Computed values

Pd6CuSn (space group P4/mmm)
functional: r2SCAN
D(E_F): 0.81 per eV per atom

Sr2CaCu4O8 (space group Cmmm, no. 65)
functional: r2SCAN
minimum Cu–O interatomic distance: 1.80 angstrom
minimum Ca–O interatomic distance: 2.43 angstrom
minimum Sr–O interatomic distance: 2.68 angstrom

MnNbF6 (space group Fm-3m, no. 225)
functional: r2SCAN+U
theoretical E_g: 0.7 eV

SrAgAl3 (space group Cmcm)
functional: r2SCAN
bare intraband plasma frequency ħω_p: 4.77 eV
lowest unscreened intraband plasma energy over electric-field directions: 4.36 eV
position of the lowest plasmon resonance: 12.33 eV
quasi-static Q_LSPR (−ε_1/ε_2) at 633 nm: 0.25
absorptance averaged over the solar spectrum in the opaque limit: 38 %
VLT (10 nm film): 27 %

Mn4Pd5Pt4 (space group I4/m, no. 87)
functional: r2SCAN
average QTAIM charge of Mn: 0.97 e
average QTAIM charge of Pd: -0.33 e
average QTAIM charge of Pt: -0.56 e

C18H18OSi (space group P21, no. 4)
functional: r2SCAN+rVV10
ΔE_f: -0.1 eV per atom

C8H11Cl2CuN2 (space group P-1)
functional: r2SCAN+rVV10
ΔE_f: -0.2 eV per atom

CaVO2(PO4) (space group P21/c)
functional: r2SCAN shifted to the HSE06 gap
refractive index n for 589 nm light polarised at 29° to the c axis: 1.94
n (λ = 589 nm, E at 34° to a): 2.00
n (E ∥ b, λ = 589 nm): 2.09

Ac2FeInO6 (space group C2/m, no. 12)
functional: r2SCAN+U shifted to the HSE06 gap
n (λ = 589 nm, E at 36° to a): 2.15
refractive index for 589 nm light polarised at an angle of 27° to the b-axis: 2.15
refractive index n for 589 nm light polarised at 10° to the c axis: 2.18

La2Rh5Sb2 (space group P4/mmm)
functional: r2SCAN
optical absorption per unit volume of a small spherical particle in water between 400 and 700 nm: 19 μm²/μm³
optical absorption per unit volume of a small spherical particle in water between 700 and 1350 nm: 5.1 μm²/μm³

LaMg2Pt (space group Cmcm, no. 63)
functional: r2SCAN
bare intraband plasma frequency ħω_p: 3.29 eV
lowest unscreened intraband plasma energy over electric-field directions: 2.23 eV
position of the lowest plasmon resonance: 11.22 eV
quasi-static Q_LSPR (−ε_1/ε_2) at 633 nm: 0.19
absorptance averaged over the solar spectrum in the opaque limit: 41 %
VLT (10 nm film): 25 %

Na2FeSnF6 (space group P1, no. 1)
functional: r2SCAN+U
effective valence band density of states (300 K): 1.3e+21 cm^-3
E(VB) − E(VB−1) in the spin channel of the valence-band maximum: 1.00 eV
depth of the opposite-spin valence-band top below the VBM: 0.60 eV